Compound	Symmetry	System	Theory	Remark	Result
reidite (ZrSiO4)	I41/a	(001) surface, 5.3 Å film	GGA-PBE	-	ionization energy 7.33 eV
SnGeN2	Ima2	-	r²SCAN	-	V/N 13.9 Å³ per atom
Li$_{2}$CuO$_{2}$ (lithium copper oxide)	Immm, no. 71	point defect F$_{O}$, x_F = 10%	GGA-PBE	doubtful	M$_{tot}$ per cell 4 μB; maximum local spin moment 0.541 μB
BiSb3Se3Te3	-	sheet	r2SCAN+D4	doubtful	CBM depth below vacuum 4.19 eV
Fe$_{6}$Co$_{4}$NiPt intermetallic	C2/m, no. 12	-	PET-OMat-S (machine-learned potential)	-	Voigt–Reuss–Hill shear modulus 54.27 GPa; Young's modulus E in the Hill approximation 147.1 GPa; ω$_{max}$(Γ) of the simulation cell 290.9 cm^-1
Zr$_{4}$N$_{4}$Cl$_{3}$Br	-	point defect Br$_{Cl}^{×}$ (site 2 of 2) in a sheet, 36-atom supercell	r²SCAN	-	distance between the outermost atomic planes 5.830 angstrom; average outward displacement of the defect's nearest neighbors 0.005 angstrom; maximum change in position of a host atom 0.036 angstrom
Zr$_{2}$Ti$_{2}$Si$_{3}$Ge	P1, no. 1	point defect O$_{i}^{×}$, 32-atom supercell	GGA-PBEsol	-	maximum change in position of a host atom 0.233 angstrom
ordered PtSe$_{0.25}$S$_{1.75}$	P3m1, no. 156	-	r2SCAN+D3(BJ)	-	V/N 18.8 Å³ per atom